Computed values

Compound	Symmetry	System	Theory	Remark	Result
WC-type niobium nitride	-	under +1.5% shear between [0001] and [1-100]	PET-MAD-S 1.6 (machine-learned potential)	-	strain energy 1.433 meV atom⁻¹; shear stress σs 2.908 GPa
Pb3SnTe4	P4/mmm	(001) biaxial strain, ε = +2.4%	GGA-PBE	doubtful	strain energy 12.95 meV atom⁻¹
Ge7Si	Pmm2	(001) biaxial strain, ε = +1%	GFN1-xTB (tight binding)	-	strain energy 1.711 meV atom⁻¹; average in-plane stress (σxx + σyy)/2 (tensile > 0) 1.204 GPa
AlHN2V	P-6m2	(0001) biaxial strain, ε = +1%	PET-OMat-S (machine-learned potential)	-	strain energy 2.248 meV atom⁻¹; average in-plane stress (σxx + σyy)/2 (tensile > 0) 4.005 GPa